Simulation summary

Compound, Symmetry, Method, Photon energy at which the direct absorption coefficient reaches 1 μm⁻¹ [eV], Calculated E_onset − Eg [eV], Photon energy at which the direct absorption coefficient reaches 10 μm⁻¹ [eV], Direct optical absorption coefficient α at λ = 589 nm [per μm], Limiting efficiency of a 0.5-micrometre-thick solar cell based on the direct absorption spectrum [%]
NaCdMnCl5, C2/c, r2SCAN+U+rVV10 shifted to the HSE06 gap, 4.81, 0.16, 5.56, 0.00, 0.0